Calculated properties

We ran r2SCAN+U on Na4FeO4 (space group P-1) and found that its energy above the convex hull is 0.0 meV atom⁻¹ and its ρ is 2.96 g/cm3. We ran PBEsol+SOC on NaZr2AsTe2 (space group R-3m) and found that its superconducting gap Δ is 0.077 meV, its London penetration depth λ_L is 84 nm, its SC coherence length (ξ) is 900 nm, its phonon-enhanced Sommerfeld coefficient is 6.7 mJ/(K² mol of formula units), its spin-summed Fermi-level DOS is 0.33 per eV per atom and its Drude plasma energy is 2.8 eV. We ran r2SCAN meta-GGA on CaRh2Ge2 (space group I4/mmm) and found that its α_a (300 K) is 9.8 ppm/°C, its α_b (300 K) is 9.8 ppm/°C and its linear thermal expansion coefficient along the c axis at 300 K is 11.9 ppm/°C. We ran r2SCAN meta-GGA on AlSiP (space group R3m) and found that its highest LO frequency of the IR-active modes is 504 cm⁻¹.